Cu2CdGeS4 in Pmn2_1, under an applied pressure of 12 GPa; DFT-PBEsol; median ħω of optical transitions: 4.961 eV
Sr2FeAsO6 in I4/m, magnetic moments reversed on every other (101) plane; GW (G₀W₀@r2SCAN) (remark: doubtful: differences from other cells or methods may come from unequal k-meshes, smearings or other settings); median ħω of optical transitions: 9.336 eV
Li3BiO4 in I-43m; DFT-PBEsol; median ħω of optical transitions: 6.299 eV
Au4TeSeS6 in P1, lattice parameters set to Ag4TeSeS6 values; DFT (r2SCAN); median ħω of optical transitions: 3.879 eV
CsTlSe in P4/nmm; SCAN; median ħω of optical transitions: 3.938 eV
Na3ScF6 in Fm-3m; DFT (r2SCAN); median ħω of optical transitions: 11.97 eV
Na2CdBr4 in Cmmm, -0.75% [001] uniaxial strain; mTASK; median ħω of optical transitions: 11.86 eV
LuSc3In2F14 in Imm2; DFT-PBEsol; median ħω of optical transitions: 8.328 eV
Y2ScAlN4 in I-4m2; DFT (r2SCAN); median ħω of optical transitions: 5.632 eV
LaAlSe2 in Cm; MS2; median ħω of optical transitions: 3.334 eV
RaO in P6_3/mmc; DFT-PBEsol; median ħω of optical transitions: 6.882 eV
CaPb2O5 in P-1; MGGAC; median ħω of optical transitions: 6.000 eV